DFT results

monoclinic La$_3$MoN$_6$W$_2$ in C2/m, monoclinic by r²SCAN → mean distance from Mo to its 4 nearest neighbours 2.038 Å, mean distance from W to its 4 nearest neighbours 2.010 Å